Formula & Symmetry & Theory & Remark & Bulk-to-shear modulus ratio & Speed of sound (longitudinal) [km/s] & S-wave velocity V$_S$ [km/s] & Average speed of sound [km/s] & Debye characteristic temperature [K] & Minimum phonon thermal conductivity [W/(m K)] \\
\hline
tetragonal LaY$_5$Cu$_4$ & P4/mmm, #123 & r2SCAN & metallic, and in good metals electrons carry most of the heat & 1.84 & 4.09 & 2.29 & 2.55 & 265 & 0.58 \\